Formula; Space group; System; Method; Remark; Surface energy σ [J m-2]
tetragonal Ir1 Nb8(1 1 0) slab; #139; 6.8 Å film; DFT-PBEsol; -; 2.71
Ag2CuInSe4; I-42m; (100) surface, 10.7 Å film; DFT-r2SCAN; -; 0.31
monoclinic Ba3 Pd2 Zn4(0 0 1) slab; #12; 8.8 Å film; DFT-HSE06; doubtful: it includes the strain energy of another functional's geometry; 0.44
orthorhombic Cl1 K1 O1 Rb2(1 0 0) slab; #63; 8.2 Å film; vdW-DF3-opt2; doubtful: it includes the strain energy of another functional's geometry; 0.37
Zr5TaZn4; P4/mmm; (110) surface, 7.1 Å film; DFT-PBEsol; -; 1.85
Ba2TaAs3; Cmcm; (100) surface, 12.8 Å film; SG4; doubtful: it includes the strain energy of another functional's geometry; 0.57
cubic H6 K1 Rh1 Sr1(1 1 0) slab; #216; 5.4 Å film; r2SCAN+D3(BJ)-ATM; -; 0.49
monoclinic Ag1 Cu1 O2(0 1 0) slab; #14; 4.9 Å film; r2SCAN+D4+SOC; doubtful: it includes the strain energy of another functional's geometry; 1.36
rhombohedral Co3 Ni2 Ru2(112̄0) slab; #160; 3.8 Å film; PET-OMat-S (machine-learned potential); -; 2.46
tetragonal Bi1 Ga1 Pt2 Zr2(1 1 0) slab; #122; 11.2 Å film; DFT-PBEsol; -; 1.72
hexagonal Ge1 Rh1 Ti1(112̄0) slab; #194; 8.6 Å film; DFT-r2SCAN; -; 1.80
V2ZnN; R-3m; (11-20) surface, 4.3 Å film; DFT-HSE06; doubtful: it includes the strain energy of another functional's geometry; 2.24
tetragonal Au1 Mg1 Sr2(1 1 0) slab; #123; 13.4 Å film; r2SCAN+SOC; doubtful: it includes the strain energy of another functional's geometry; 0.54
MnGaB; Cmmm; (100) surface, 8.4 Å film; DFT-PBEsol; -; 2.42
AgNbSe3; Cmcm; (100) surface, 5.2 Å film; PET-OMAD-S (machine-learned potential); -; 0.95
GaO; Immm; (010) surface, 7.9 Å film; DFT-r2SCAN; -; 0.59
hexagonal Co2 Ga3 Ti3(101̄0) slab; #189; 22.8 Å film; r2SCAN+rVV10; -; 2.75
orthorhombic Ca1 Ga3 Ru2(1 1 0) slab; #63; 6.0 Å film; DFT (LDA); doubtful: it includes the strain energy of another functional's geometry; 1.65
tetragonal Rh1 Sn4(1 1 0) slab; #142; 6.6 Å film; r2SCAN+D3(BJ)-ATM; -; 0.87
hexagonal Cu1 Hf1 Zn1(112̄0) slab; #187; 8.6 Å film; DFT-r2SCAN; -; 1.96
trigonal Cl6 Cr1 Na1 Tl2(112̄0) slab; #164; 10.3 Å film; MACE-MPA-0 (machine-learned potential); -; 0.07
Li2O; Fm-3m; (311) surface, 9.7 Å film; DFT (LDA); doubtful: it includes the strain energy of another functional's geometry; 1.73
tetragonal Au1 Ge2 Zr2(1 0 0) slab; #127; 6.8 Å film; rev-vdW-DF2; doubtful: it includes the strain energy of another functional's geometry; 1.72
rhombohedral Al1 Ga3 P3 Sb1(112̄0) slab; #160; 7.9 Å film; mBEEF; doubtful: it includes the strain energy of another functional's geometry; 0.65